First-principles data

## amorphous InGaZnO4 with a low mass density of 4.75 g cm⁻³, O atom (neighbours Ga at 1.86 Å (which has 3 O), Zn at 1.95 Å (4 O), In at 2.16 Å (5 O); 2.8 Å from the defect) at an O vacancy holding two H (charge 0; as two H on metals; the missing O was bonded to 2 In, 1 Ga and 1 Zn; nearest metals Zn at 2.0 Å, Ga at 2.4 Å, In at 2.5 Å, In at 2.5 Å and Ga at 3.3 Å)
r²SCAN results
remark: not checked against measurements; a learned potential made the glass; with the core hole its sign may differ
initial-state O 1s binding energy relative to the average for oxygen in the defect-free film: 0.06 eV
O 1s BE shift (initial state only, same atom, defective minus pristine): 0.21 eV